{"formula": "ZnYGe", "sg": "P-6m2, no. 187", "xc": "DFT-r2SCAN", "Re(ε) at 633 nm": 7.0, "ε2 at 633 nm": 19}
{"formula": "ordered Rb0.5K1.5TeO3", "sg": "P-3, no. 147", "xc": "DFT-r2SCAN", "Bader partial charge averaged over Rb sites [e]": 0.85, "Bader partial charge averaged over K sites [e]": 0.86, "Bader partial charge averaged over Te sites [e]": 2.13, "Bader partial charge averaged over O sites [e]": -1.28}
{"formula": "NiZr3Sc3Te2", "sg": "P-62m, no. 189", "xc": "DFT-r2SCAN", "Vzz at the Sc nucleus [×10²¹ V/m²]": -2.62, "ηQ(Sc)": 0.02, "magnitude of the Sc quadrupole coupling constant [MHz]": 14.0, "highest NQR transition frequency for Sc [MHz]": 2.99, "Vzz at the Zr nucleus [×10²¹ V/m²]": -5.18, "ηQ(Zr)": 0.91}
{"formula": "IrFeLa2Si4", "sg": "Amm2, no. 38", "xc": "DFT-r2SCAN", "largest spin magnetic moment in an atom-centered sphere [μB]": 1.65}
{"formula": "NiFe3", "sg": "P2/m, no. 10", "xc": "DFT-r2SCAN", "imaginary part of the interband dielectric function at 3 eV": 14, "imaginary part of the interband dielectric function at 5 eV": 6.0}
{"formula": "UAgKS3", "sg": "P21/m, no. 11", "xc": "r2SCAN+rVV10", "net magnetic moment μ [μB/atom]": 0.3}
{"formula": "Pd6RhTa2", "sg": "C2/m, no. 12", "xc": "DFT-r2SCAN", "Bader partial charge averaged over Ta sites [e]": 1.56, "Bader partial charge averaged over Rh sites [e]": -0.56, "Bader partial charge averaged over Pd sites [e]": -0.43}
{"formula": "ZnCaOS", "sg": "Cmc21, no. 36", "xc": "DFT-r2SCAN", "single-crystal elastic constant C11 [GPa]": 145, "single-crystal elastic constant C12 [GPa]": 62.7, "single-crystal elastic constant C13 [GPa]": 34.3, "single-crystal elastic constant C22 [GPa]": 123, "single-crystal elastic constant C23 [GPa]": 45.8, "single-crystal elastic constant C33 [GPa]": 145}
{"formula": "Au8CuMg2", "sg": "Immm, no. 71", "xc": "DFT-r2SCAN", "E_form [eV/atom]": -0.3}
{"formula": "Cr3Co2N", "sg": "P4132", "xc": "DFT-r2SCAN", "fractional change in magnetic moment per fractional change in volume": 1.24, "hydrostatic bulk modulus [GPa]": 176}
{"formula": "Ga3PtMg4", "sg": "Pmm2, no. 25", "xc": "DFT-r2SCAN", "remark": "metallic, and in good metals electrons carry most of the heat", "Pugh's ratio B/G": 2.06, "P-wave velocity VP [km s⁻¹]": 4.22, "transverse speed of sound [km s⁻¹]": 2.29, "average sound velocity [km s⁻¹]": 2.56, "Debye temperature [K]": 289, "theoretical minimum κL [W/(m·K)]": 0.70}
{"formula": "Rb5BrCl4", "sg": "C2/m", "xc": "r2SCAN+rVV10", "bandgap pressure coefficient αP [meV/GPa]": 162, "computed band-gap deformation potential dE_g/d ln V [eV]": -2.89, "computed V(∂Eg^dir/∂V) [eV]": -2.89, "hydrostatic bulk modulus [GPa]": 17.8}
{"formula": "NiAg7F12", "sg": "R-3, no. 148", "xc": "DFT-HSE06", "computed bandgap Eg for a single spin orientation [eV]": 3.53}
{"formula": "Be2MgN2", "sg": "P-3m1, no. 164", "xc": "DFT-r2SCAN", "single-crystal elastic constant C11 [GPa]": 465, "single-crystal elastic constant C12 [GPa]": 66.2, "single-crystal elastic constant C13 [GPa]": 70.0, "single-crystal elastic constant C33 [GPa]": 440, "single-crystal elastic constant C44 [GPa]": 171, "single-crystal elastic constant C14 [GPa]": -38.3}
{"formula": "ZnPdLa3", "sg": "C2/m, no. 12", "xc": "DFT-r2SCAN", "Vzz at the Pd nucleus [×10²¹ V/m²]": 10.1, "ηQ(Pd)": 0.36, "magnitude of the Pd quadrupole coupling constant [MHz]": 160, "highest NQR transition frequency for Pd [MHz]": 47.0, "Vzz at the Zn nucleus [×10²¹ V/m²]": 1.19, "ηQ(Zn)": 0.83}
{"formula": "Sn4Pt3IrLa2", "sg": "P-4m2, no. 115", "xc": "DFT-r2SCAN", "La 5d contribution to N(EF) in states per eV per La atom": 0.76, "La 4f contribution to N(EF) in states per eV per La atom": 0.10, "Ir 5d contribution to N(EF) in states per eV per Ir atom": 1.17, "Pt 5d contribution to N(EF) in states per eV per Pt atom": 0.30, "Sn 5s contribution to N(EF) in states per eV per Sn atom": 0.032, "Sn 5p contribution to N(EF) in states per eV per Sn atom": 0.35}
{"formula": "MgCaTe2", "sg": "R-3m, no. 166", "xc": "r2SCAN+rVV10 shifted to the HSE06 gap", "computed E_onset − Eg [eV]": 0.92, "absorption threshold for vertical transitions at α = 10 μm⁻¹ [eV]": 3.57, "α_direct at λ = 589 nm [per μm]": 0.00, "theoretical maximum power conversion efficiency of a 0.5 μm thick solar cell from direct absorption [%]": 1.6}
{"formula": "IrCs2Cl6", "sg": "Fm-3m, no. 225", "xc": "r2SCAN+rVV10", "atomic volume [Å³/atom]": 29}
{"formula": "AgLaSrTe2Se", "sg": "Cmcm, no. 63", "xc": "r2SCAN+rVV10", "occupied Te 5s band center relative to the valence band maximum [eV]": -10.36, "n(Te 5p) per atom summed over filled states": 4.9, "occupied Te 5p band center relative to the valence band maximum [eV]": -1.83, "n(Se 4p) per atom summed over filled states": 4.9, "occupied Se 4p band center relative to the valence band maximum [eV]": -2.63}
{"formula": "BiSbTe3", "sg": "P2/m", "xc": "r2SCAN+rVV10", "mean Bi Bader volume [Å3]": 27.0, "mean Sb Bader volume [Å3]": 26.0, "mean Te Bader volume [Å3]": 39.0}
{"formula": "Cu5GaP", "sg": "P4/mmm", "xc": "DFT-r2SCAN", "Cu 3d contribution to N(EF) in states per eV per Cu atom": 0.13, "Ga 4s contribution to N(EF) in states per eV per Ga atom": 0.091, "Ga 4p contribution to N(EF) in states per eV per Ga atom": 0.47, "P 3p contribution to N(EF) in states per eV per P atom": 0.45}
{"formula": "Pt4LaBa5", "sg": "C2/m, no. 12", "xc": "DFT-r2SCAN", "wavelength of the reflectance dip [nm]": 520, "reflectance at the dip minimum [%]": 25}
{"formula": "C8H5CuN2O2", "sg": "P21/c, no. 14", "xc": "r2SCAN+rVV10", "n(Cu 3d) per atom summed over filled states": 9.7, "occupied Cu 3d band center relative to the valence band maximum [eV]": -1.71, "n(C 2p) per atom summed over filled states": 2.4, "occupied C 2p band center relative to the valence band maximum [eV]": -6.65, "n(O 2p) per atom summed over filled states": 4.7, "occupied O 2p band center relative to the valence band maximum [eV]": -5.52}
{"formula": "Mg2Sc", "sg": "P6/mmm, no. 191", "xc": "DFT-r2SCAN", "μ_Sc [μB]": 0.30}